| crystal | case | theory | remark | initial-state O 1s core-level binding energy shift relative to the O average in the defect-free film [eV] | defect-induced initial-state shift in the O 1s binding energy of the same atom [eV] |
|---|---|---|---|---|---|
| InGaZnO$_{4}$ in the amorphous state | O atom (bonded to 2 In and 2 Zn; 3.74 Å from the defect) at an O vacancy with one H 2.2 Å away (charge -1; as H on metal; the missing O was bonded to 1 Ga and 2 Zn; the metals nearest to the vacant site are Zn at 1.6 Å, Ga at 1.7 Å, Zn at 1.7 Å, Zn at 2.7 Å and Zn at 3.3 Å) | DFT-r2SCAN | not checked against measurements; a learned potential made the glass; it may ionize in a larger cell; metals trap two of the electrons, and in HSE06 such forms are almost never as stable as charge +1; without the cell's charged background, about 0.2 eV higher per unit of positive charge; with the core hole its sign may differ | -0.46 | -0.07 |